Task: estimate the DD-PBE0 on HSE06 geometries result for Ga on Al's site next to Li on Al's site in wurtzite AlN in P63mc (charge +1, spin 3/2, about Cs symmetry, nucleus: N with 2 Al at 1.89 Å, 1 Ga at 1.96 Å and 1 Li at 2.08 Å, 3.48 Å from the atom with the most spin).
Answer: isotropic ¹⁴N hyperfine coupling a 6.51 MHz, axial ¹⁴N hyperfine coupling b (A∥ = a + 2b) 11.0 MHz, quadrupole coupling eQVzz/h of ¹⁴N 4.97 MHz and net spin on the atom (in its Voronoi cell) 0.701 electrons